Calculations on LiV(PO4)F in P-1 with r²SCAN+U yield an effective electron mass in the a direction of 2.2 mₑ and an effective electron mass at 2° to the b* axis of 37 mₑ.
Calculations on NaLiNb2Te4 in P-3m1 with r2SCAN yield an electron effective mass in the ab plane of 0.74 mₑ and an electron effective mass along [001] of 0.44 mₑ.
With r2SCAN, we obtain for Na2CuO2 in Immm, No. 71 an effective electron mass in the a direction of 1.5 mₑ, an electron effective mass along [001] of 1.7 mₑ and an effective electron mass in the b direction of 2.3 mₑ.
With r²SCAN+U, we obtain for Mn2CrO4 in C2/c, No. 15 an effective electron mass in the b direction of 1.1 mₑ, an electron effective mass at 2° from the a axis of 1.2 mₑ and an effective electron mass at 2° to the ab-plane normal of 5.1 mₑ.
With r²SCAN+rVV10, we obtain for GeSi2As3 in C2/m, No. 12 an effective electron mass at 6° to the ab-plane normal of 0.21 mₑ, an effective electron mass in the b direction of 0.45 mₑ and an electron effective mass at 6° from the a axis of 0.60 mₑ.
Calculations on CsAlP2TeS6 in C2 with r²SCAN+rVV10 yield an effective electron mass in the b direction of 0.72 mₑ, an electron effective mass at 7° from the a axis of 2.8 mₑ and an effective electron mass at 7° to the ab-plane normal of 11 mₑ.
With r2SCAN, we obtain for Ba2MgF6 in I4/mmm, No. 139 an electron effective mass in the ab plane of 0.58 mₑ and an electron effective mass along [001] of 0.98 mₑ.
With r²SCAN+rVV10, we obtain for SiP in R-3m, No. 166 an electron effective mass in the ab plane of 0.40 mₑ and an electron effective mass along [001] of 0.42 mₑ.